1. the reaction MoO(CH2CHCH2)* → MoO* + CH2CHCH2* on Mo(111): harmonic transition-state theory on optB88-vdW//rev-vdW-DF2 (remark: the same calculation in rev-vdW-DF2 missed its lab check on barriers; DFT didn't follow the whole path) log10 of the forward rate constant in s⁻¹ (200 °C) 8.2, log10 of the forward rate constant in s⁻¹ (300 °C) 9.2, log10 of the forward rate constant in s⁻¹ (400 °C) 9.9, log10 of the backward rate constant in s⁻¹ (300 °C, per site at unit coverages) 9.4
2. the reactant complex of the gas-phase insertion Pt(CH3)2(CO)2 + SiF2 → Pt(SiF2CH3)(CH3)(CO)2, singlet: PW6B95-D3(BJ)//ωB97X-D3(BJ) (remark: not checked against measurements) enthalpy at 298 K relative to the separated reactants -41.2 kJ/mol